{"compound": "tetragonal Zn7PtCa2", "space_group": "P-4m2, tetragonal", "method": "r²SCAN", "imaginary part of the dielectric constant due to interband transitions at 3 eV": 4.5, "imaginary part of the dielectric constant due to interband transitions at 5 eV": 5.2}
{"compound": "monoclinic AlAu3Ca2", "space_group": "Cm, monoclinic", "method": "r²SCAN", "5d orbital population per Au atom (occupied states)": 9.8, "band center ε_5d − EF of occupied Au states [eV]": -4.84, "3p orbital population per Al atom (occupied states)": 2.8, "band center ε_3p − EF of occupied Al states [eV]": -2.81}
{"compound": "Sr2ZnSnO5", "space_group": "Cmc21", "method": "r²SCAN", "average electron effective mass [m0]": 0.34}
{"compound": "trigonal Sc3YC2Se2", "space_group": "P3m1, trigonal", "method": "r²SCAN", "yttrium 4d density of states at the Fermi energy per eV per yttrium atom": 0.051, "scandium 3d density of states at the Fermi energy per eV per scandium atom": 0.045, "carbon 2p density of states at the Fermi energy per eV per carbon atom": 0.017, "selenium 4p density of states at the Fermi energy per eV per selenium atom": 0.024}
{"compound": "tetragonal Ir2Zr2Ca", "space_group": "I4/mmm, tetragonal", "method": "r²SCAN", "(ρλ)_max (worst transport axis) [×10⁻¹⁶ Ω m²]": 20.0}
{"compound": "orthorhombic Ga2CuNi", "space_group": "Pnma, orthorhombic", "method": "r²SCAN", "imaginary part of the dielectric constant due to interband transitions at 3 eV": 18, "imaginary part of the dielectric constant due to interband transitions at 5 eV": 10}
{"compound": "monoclinic AuAgPt2", "space_group": "C2/m, monoclinic", "method": "HSE06", "calculated band-gap energy [eV]": 0.00}
{"compound": "HfTi3Rh2", "space_group": "P4mm", "method": "r²SCAN", "volume [Å³/atom]": 16.1}
{"compound": "tetragonal Ba2TeSe", "space_group": "P4/mmm, tetragonal", "method": "r2SCAN+rVV10", "closest Ba–Se contact distance [Å]": 3.41, "closest Ba–Te contact distance [Å]": 3.41}
{"compound": "monoclinic Y4SiAsS2", "space_group": "P2/m, monoclinic", "method": "r²SCAN", "electronic DOS at the Fermi energy [per eV per atom]": 0.21}
{"compound": "triclinic As2Te2S", "space_group": "P-1, triclinic", "method": "r2SCAN+rVV10", "24 component of the elastic stiffness tensor in Voigt notation [GPa]": -2.7, "25 component of the elastic stiffness tensor in Voigt notation [GPa]": 1.9, "26 component of the elastic stiffness tensor in Voigt notation [GPa]": 6.2, "34 component of the elastic stiffness tensor in Voigt notation [GPa]": 1.7, "35 component of the elastic stiffness tensor in Voigt notation [GPa]": -8.2, "36 component of the elastic stiffness tensor in Voigt notation [GPa]": -2.0}
{"compound": "monoclinic MnNa3Cl6", "space_group": "P21/c, monoclinic", "method": "r2SCAN+U shifted to the HSE06 gap", "b-axis refractive index at 589 nm": 1.67, "refractive index for 589 nm light polarised at an angle of 46° to the a-axis": 1.87, "n (λ = 589 nm, E at 14° to c)": 1.98}
{"compound": "Cu3TiCl2F6", "space_group": "P-1", "method": "r2SCAN+U", "net magnetization [Bohr magnetons per atom]": 0.00}
{"compound": "tetragonal IrRuLaP2", "space_group": "I-4m2, tetragonal", "method": "r²SCAN", "450 nm reflectance [%]": 43, "550 nm reflectance [%]": 45, "633 nm reflectance [%]": 46, "650 nm reflectance [%]": 46}
{"compound": "Gd6MnSi2S14", "space_group": "P3", "method": "r²SCAN", "Vzz(Mn) [×10²¹ V/m²]": -0.16, "electric field gradient asymmetry η at the manganese nucleus": 0.00, "size of the Mn NMR quadrupolar coupling CQ [MHz]": 1.27, "maximum manganese nuclear quadrupole resonance (NQR) frequency [MHz]": 0.382}
{"compound": "rhombohedral zinc(II) selenide (ZnSe)", "space_group": "R3m, rhombohedral", "method": "r²SCAN", "average Bader charge of Zn [e]": 0.84, "average Bader charge of Se [e]": -0.84}